DFT results

Compound  Symmetry  Case  Functional  Remark  Result
PtZnSb  F$\bar{4}$3m, #216  -  LDA  -  density of states within about 0.2 eV of the Fermi level 0.342 states/eV per atom; mean Fermi velocity 9.240 10⁵ m/s
ZnNi$_4$Zr  F$\bar{4}$3m, #216  -  MACE-MPA-0 (machine-learned potential)  -  volume 13 Å³ per atom
TiSi$_5$C$_6$  R3, #146  -  GFN1-xTB (tight binding)  -  elastic constant C13 97.62 GPa; elastic constant C33 375.9 GPa; elastic constant C44 84.02 GPa; Poisson's ratio (Hill average) 0.273; longitudinal speed of sound in a polycrystal 10.03 km/s; transverse speed of sound in a polycrystal 5.606 km/s
Hf$_2$Si  I4/mcm, #140  +2% uniaxial strain parallel to [110]  PBEsol  -  volume 18 Å³ per atom
Pt$_2$Co$_3$Fe  P2/m, #10  -  HISS  doubtful: it relaxed to a cell whose proportions differ from the given one's by over 8%  density of states within about 0.2 eV of the Fermi level 0.218 states/eV per atom; spin polarisation near the Fermi level 1.50 %; largest spin moment on one atom 3.419 μB
K2CdCl2Br2  I4/mmm  -  HSE06  -  formation energy -1.6 eV per atom
TiSi$_4$C$_5$  Imm2, #44  -  PBEsol  doubtful  static dielectric constant 14
GaOsNbMg  F$\bar{4}$3m, #216  -  PBEsol+DMFT  -  largest lasting moment of a d shell in the paramagnet 0.000 μB; largest instantaneous moment of a d shell 1.694 μB
CoRuTiP$_2$  I$\bar{4}$m2, #119  -  HSE06  doubtful: it includes the strain energy of another functional's geometry  formation energy -0.7 eV per atom
ZnCuZrHf  P4mm, #99  -  HSE06  doubtful: it includes the strain energy of another functional's geometry  formation energy -0.1 eV per atom
1T-VSe$_2$  P$\bar{3}$m1, #164  -  LDA  -  calculated band gap 0.0 eV
Ga$_4$NPAs$_2$  P$\bar{4}$2m, #111  -  HSE06  doubtful  calculated smallest direct gap 0.406 eV
MnAs2  Pnnm  -  PBEsol+SOC  -  net magnetic moment 0.3 μB per atom
PbSnSTe  C2/m  -  SevenNet-l3i5 (machine-learned potential)  -  volume 30 Å³ per atom
BaCa2La  P4/mmm  -  MS1  -  calculated band gap 0.0 eV
Zr$_2$BiKO$_6$  P4mm, #99  -  HSE06  -  lowest optical phonon at the zone centre (negative if imaginary) -25.80 cm⁻¹
LaInRb$_2$S$_4$  P2/m, #10  -  PBEsol  -  transverse speed of sound in a polycrystal 2.235 km/s; elastic Debye temperature 246.2 K
Ga$_5$N$_2$P$_2$As  R3m, #160  -  MACE-MPA-0 (machine-learned potential)  -  volume 18 Å³ per atom
InScCs$_2$Te$_4$  C2, #5  -  r2SCAN+D3(BJ)-ATM  without LO-TO splitting  highest zone-center phonon frequency 267 cm⁻¹
RuNi  Pm$\bar{3}$m, #221  fixed NiMn cell  PBEsol  -  density of states within about 0.2 eV of the Fermi level 1.155 states/eV per atom; mean Fermi velocity 4.194 10⁵ m/s; largest spin moment on one atom 0.000 μB
Ti$_7$Ge  Pm$\bar{3}$, #200  fixed V$_7$Ge cell  LDA  -  density of states within about 0.2 eV of the Fermi level 1.416 states/eV per atom
Sr$_2$BaLi$_3$P$_3$  R32, #155  -  r2SCAN  -  volume 24 Å³ per atom
TiSc$_2$GeN  P4/mmm, #123  fixed Sc$_2$TiSnN cell  HSE06  -  density of states within about 0.2 eV of the Fermi level 0.420 states/eV per atom; spin polarisation near the Fermi level -5.44 %; largest spin moment on one atom 0.980 μB
BiAuOS  Cmme, #67  -  SCAN  doubtful: it includes the strain energy of another functional's geometry  formation energy -0.7 eV per atom